Simulation summary

* hydroxylated bixbyite Y2O3(111), with 3.1 bridging OH per nm², S atom (in C2H5S; bonded to C, and to 2 Y of the surface) of reacted EtSH (split into C2H5S (on Y) and H (on O)), coverage 0.52 per nm²: PBEsol ΔSCF on r²SCAN+rVV10 geometries (remark: not checked against measurements; other products may be lower) core-level S 2p3/2 binding-energy shift (relative to S bonded to H and C in gaseous EtSH) -3.78 eV
* α-quartz SiO2(0001) with a geminal silanol surface concentration of 9.7 × 10¹⁴ cm⁻², S atom (bonded to O and Si of the surface) of reacted atomic S (turned into HOS (with OH from the slab, on Si)), coverage 0.70 per nm²: r²SCAN ΔSCF on r²SCAN+rVV10 geometries (remark: not checked against measurements; other products may be lower) core-level S 2p3/2 binding-energy shift (relative to S bonded to 2 H in gaseous H2S) -0.66 eV, initial-state part of the S 2p3/2 shift (relative to S bonded to 2 H in gaseous H2S) 1.05 eV, final-state (screening) part of the S 2p3/2 shift (relative to S bonded to 2 H in gaseous H2S) -1.71 eV
* hydroxylated β-Ga2O3(010) (5.8 terminal OH/nm², 5.8 bridging OH/nm²), S atom (in SH; bonded to H, and to Ga of the surface; accepting an H bond from O) of the adsorbed product of the step OH* + H2S → SH* + H2O, coverage 0.73 per nm²: HSE06 ΔSCF on r²SCAN+rVV10 geometries (remark: not checked against measurements; the product may have lower forms) core-level S 2p3/2 binding-energy shift (relative to S bonded to 2 H in gaseous H2S) -2.90 eV